DFT results

DFT-r2SCAN gives an O atom (bonded to 3 Ga; 2.94 Å from the defect) at an O vacancy holding one H (charge +1; as H on metal; the missing O was bonded to 2 Ga and 1 Zn; nearest metals Ga at 1.8 Å, Ga at 2.2 Å, Zn at 2.4 Å, Ga at 2.9 Å and Ga at 3.1 Å) in amorphous oxide of Ga and Zn in the atomic ratio 5:1 (remark: such values missed their lab check; a learned potential made the glass) a quadrupole coupling C_Q of ¹⁷O of 5.91 MHz and a field-gradient asymmetry η of 0.19.